formula; case; theory; remark; result
bare InP(110); "C atom (in C2H6N; bonded to 3 H and N; one of 2 alike) of reacted Sn(NMe2)4 (split into C6H18N3Sn (on In) and C2H6N (on P)), coverage 0.68 per nm²"; HSE06 ΔSCF on r²SCAN+rVV10 geometries; "its lab check passed, but had no case like this; other products may be lower"; E_B(C 1s) (adsorbate-free surface E_vac = 0, calibrated to one experimental line) 290.45 eV
bare Cu(111); "C atom (bonded to 3 H and N; one of 2 alike) of intact adsorbed AlH3(NEtMe2), coverage 1.14 per nm²"; r²SCAN ΔSCF on r²SCAN+rVV10 geometries; "its lab check passed, but had no case like this; at best metastable, as a reacted form is lower; the hole is probably overscreened in this small cell; a charge-transfer final state, so the main line may lie higher"; binding energy of the C 1s photoemission line (zero at the Fermi level, calibrated using one measured line) 287.15 eV
(0001) face of beta-Si3N4 bearing 6.0 NH2 and 6.0 NH species per square nanometre; "C atom (in a molecule with no bond to the surface; bonded to 3 H and C; one of 6 alike) of intact adsorbed 2,2,6,6-tetramethyl-3,5-heptanedione (enol), 0.67 nm⁻² coverage"; HSE06 ΔSCF on r²SCAN+rVV10 geometries; its lab check passed, but had no case like this; E_B(C 1s) (adsorbate-free surface E_vac = 0, calibrated to one experimental line) 289.25 eV
α-cristobalite SiO2(101) surface with 4.9 single silanol groups per nm²; "C atom (in C2H3Cl2HfO2; bonded to 2 O and C) of the adsorbed product of the step O-HfCl3* + AcOH → O-HfCl2(OAc)* + HCl (earlier: HfCl4 binds at O-H and loses Cl as HCl), 0.61 nm⁻² coverage"; HSE06 ΔSCF on r²SCAN+rVV10 geometries; "its lab check passed, but had no case like this; the product may have lower forms; less sure, as electrons probably drifted into a level that the hole pulls down"; E_B(C 1s) (adsorbate-free surface E_vac = 0, calibrated to one experimental line) 295.29 eV
monoclinic HfO2(010) between W(110) electrodes; "added C atom (bonded to 3 W at 2.09 to 2.21 Å and 2 Hf at 2.23 to 2.38 Å; 1.4 Å outside the electrode's outer plane) at C on O's site (1.4 Å outside the electrode's outer plane) in a stack"; LAK ΔSCF on r²SCAN geometries; "atoms' shifts narrowly missed their lab check; one small model of the interface; atoms move off their sites; the oxide's binding energies are probably too high"; C 1s CEBE (zero at E_F, scale calibrated to one measured line) 282.45 eV
bare W(110); "C atom (in C6H14N; bonded to H, N and 2 C; one of 2 alike) of the adsorbed product of the step SiH3(NiPr2) → SiH3* + NiPr2*, coverage 0.88 per nm²"; PBEsol ΔSCF on r²SCAN+rVV10 geometries; "its lab check passed, but had no case like this; the product may have lower forms"; binding energy of the C 1s photoemission line (zero at the Fermi level, calibrated using one measured line) 285.56 eV
pristine anatase TiO2(101); C atom (bonded to 3 H and C) of intact adsorbed EtOH, 0.86 nm⁻² coverage; HSE06 ΔSCF on r²SCAN+rVV10 geometries; -; E_B(C 1s) (adsorbate-free surface E_vac = 0, calibrated to one experimental line) 290.46 eV
a-HfO2 (6.7 OH/nm²); "C atom (in C12H29N3Ta; bonded to 2 H, N and C; one of 4 alike) of the adsorbed product of the step O-H* + Ta(NtBu)(NEt2)3 → O-Ta(NtBu)(NEt2)2* + HNEt2, 0.84 nm⁻² coverage"; HSE06 ΔSCF on r²SCAN+rVV10 geometries; "its lab check passed, but had no case like this; one small patch, and a learned potential made the glass; the product may have lower forms"; E_B(C 1s) (adsorbate-free surface E_vac = 0, calibrated to one experimental line) 290.03 eV
clean Ru(0001); C atom (bonded to 3 H and C, and to Ru of the surface) of intact adsorbed Mo(NtBu)2(NMe2)2, 0.63 nm⁻² coverage; PBEsol ΔSCF on r²SCAN+rVV10 geometries; "its lab check passed, but had no case like this; partly dissociated, with a bond stretched by over 18%"; binding energy of the C 1s photoemission line (zero at the Fermi level, calibrated using one measured line) 284.30 eV
pristine MgO(100); "C atom (in C2H6Al; bonded to 3 H and Al; one of 2 alike) of the adsorbed product of the step AlMe3 → AlMe2* + Me*, 0.71 nm⁻² coverage"; HSE06 ΔSCF on r²SCAN+rVV10 geometries; "its lab check passed, but had no case like this; the product may have lower forms"; E_B(C 1s) (adsorbate-free surface E_vac = 0, calibrated to one experimental line) 287.59 eV
bare Rh(111); "C atom (in C8H13Pt; bonded to 3 H and C) of the adsorbed product of the step Pt(MeCp)Me3 → Pt(MeCp)Me2* + Me*, coverage 1.01 per nm²"; r²SCAN ΔSCF on r²SCAN+rVV10 geometries; "its lab check passed, but had no case like this; the product may have lower forms"; binding energy of the C 1s photoemission line (zero at the Fermi level, calibrated using one measured line) 284.54 eV
pristine GaN(10-10); "C atom (in C2H5; bonded to 3 H and C; 2.7 Å above the adsorbate-free surface's top heavy atom) of reacted AlEt3 (split into C2H5Al (on Ga and N) and 2 × C2H5 (on Ga)), 1.01 nm⁻² coverage"; r²SCAN ΔSCF on r²SCAN+rVV10 geometries; "its lab check passed, but had no case like this; other products may be lower"; E_B(C 1s) (adsorbate-free surface E_vac = 0, calibrated to one experimental line) 289.26 eV
clean NiSi(010) surface (indexed in Pnma with b as the shortest axis); "C atom (in C6H7; bonded to 3 H and C) of reacted Pt(MeCp)Me3 (split into C2H6Pt (on Ni and Si), C6H7 (on Ni and Si) and CH3 (on Si)), 0.89 nm⁻² coverage"; r²SCAN ΔSCF on r²SCAN+rVV10 geometries; "its lab check passed, but had no case like this; the thin slab distorts; the surface is metastable, as it has a lower form; other products may be lower"; binding energy of the C 1s photoemission line (zero at the Fermi level, calibrated using one measured line) 284.95 eV
clean m-ZrO2(001); "C atom (in C5H7O2; bonded to 3 H and C; one of 2 alike) of reacted acetylacetone (enol) (split into C5H7O2 (on Zr) and H (on O)), 0.93 nm⁻² coverage"; r²SCAN ΔSCF on r²SCAN+rVV10 geometries; "its lab check passed, but had no case like this; the surface is metastable, as it has a lower form; other products may be lower"; E_B(C 1s) (adsorbate-free surface E_vac = 0, calibrated to one experimental line) 290.80 eV
clean Al(111); "C atom (in C2H5; bonded to 2 H and C, and to Al of the surface; one of 2 alike) of the adsorbed product of the step ZnEt* → Zn* + Et* (earlier: ZnEt2 dissociates at its bond to Et), 0.91 nm⁻² coverage"; PBEsol ΔSCF on r²SCAN+rVV10 geometries; "its lab check passed, but had no case like this; the product may have lower forms"; binding energy of the C 1s photoemission line (zero at the Fermi level, calibrated using one measured line) 283.40 eV
clean Co(0001); C atom (bonded to H and 2 C, and to 2 Co of the surface) of intact adsorbed CoCp2, 1.19 nm⁻² coverage; PBEsol ΔSCF on r²SCAN+rVV10 geometries; "its lab check passed, but had no case like this; partly dissociated, with a bond stretched by over 18%; at best metastable, as a reacted form is lower"; binding energy of the C 1s photoemission line (zero at the Fermi level, calibrated using one measured line) 284.64 eV
adsorbate-free Ge(100) with buckled Ge-Ge dimers in a p(2×2) arrangement; "C atom (in C2H5; bonded to 3 H and C; one of 2 alike) of the adsorbed product of the step ZnEt* → Zn* + Et* (earlier: ZnEt2 dissociates at its bond to Et), 0.78 nm⁻² coverage"; r²SCAN ΔSCF on r²SCAN+rVV10 geometries; "its lab check passed, but had no case like this; the product may have lower forms"; E_B(C 1s) (adsorbate-free surface E_vac = 0, calibrated to one experimental line) 289.51 eV
bare Mo(110); "C atom (bonded to N and 3 C; one of 2 alike) of intact adsorbed Mo(NtBu)2(NMe2)2, coverage 0.65 per nm²"; r²SCAN ΔSCF on r²SCAN+rVV10 geometries; "its lab check passed, but had no case like this; at best metastable, as a reacted form is lower"; binding energy of the C 1s photoemission line (zero at the Fermi level, calibrated using one measured line) 286.06 eV
bare Pt(111); "C atom (in CH3Al; bonded to 3 H and Al) of reacted AlMe3 (split into CH3Al (on Pt) and 2 × CH3 (on Pt)), coverage 0.94 per nm²"; r²SCAN ΔSCF on r²SCAN+rVV10 geometries; "its lab check passed, but had no case like this; other products may be lower"; binding energy of the C 1s photoemission line (zero at the Fermi level, calibrated using one measured line) 283.24 eV
hydroxylated α-Al2O3(0001), with 15.3 bridging OH per nm²; "C atom (bonded to 3 H and N; one of 2 alike) of intact adsorbed AlH3(NEtMe2), coverage 0.73 per nm²"; r²SCAN ΔSCF on r²SCAN+rVV10 geometries; its lab check passed, but had no case like this; E_B(C 1s) (adsorbate-free surface E_vac = 0, calibrated to one experimental line) 290.76 eV
adsorbate-free Si(100) with buckled Si-Si dimers in a p(2×2) arrangement; "C atom (bonded to 3 H and C; one of 4 alike) of intact adsorbed Hf(NEtMe)4, 0.42 nm⁻² coverage"; r²SCAN ΔSCF on r²SCAN+rVV10 geometries; its lab check passed, but had no case like this; E_B(C 1s) (adsorbate-free surface E_vac = 0, calibrated to one experimental line) 290.30 eV
bare θ-TaN(0001), ending in Ta; "C atom (in C2H6Si; bonded to 3 H and Si, and to Ta of the surface) of reacted SiMe3Cl (split into C2H6Si (on Ta), CH3 (on Ta) and Cl (on Ta)), 1.12 nm⁻² coverage"; r²SCAN ΔSCF on r²SCAN+rVV10 geometries; "its lab check passed, but had no case like this; the surface is metastable, as it has a lower form; other products may be lower"; binding energy of the C 1s photoemission line (zero at the Fermi level, calibrated using one measured line) 283.79 eV
pristine GaAs(110); "C atom (in C2H5; bonded to 2 H and C, and to Ga of the surface) of reacted GaEt3 (split into C4H10Ga (on As) and C2H5 (on Ga)), 0.74 nm⁻² coverage"; r²SCAN ΔSCF on r²SCAN+rVV10 geometries; "its lab check passed, but had no case like this; other products may be lower"; E_B(C 1s) (adsorbate-free surface E_vac = 0, calibrated to one experimental line) 288.10 eV
hydroxyl-terminated bixbyite In2O3(111) with 3.4 bridging OH groups per square nanometer; "C atom (in C2H6InO; bonded to 3 H and O) of the adsorbed product of the step O-InMe2* + H2O2 → O-InMe(OMe)* + H2O (earlier: InMe3 binds at O-H and loses Me as CH4), 0.56 nm⁻² coverage"; r²SCAN ΔSCF on r²SCAN+rVV10 geometries; "its lab check passed, but had no case like this; the product may have lower forms"; E_B(C 1s) (adsorbate-free surface E_vac = 0, calibrated to one experimental line) 290.49 eV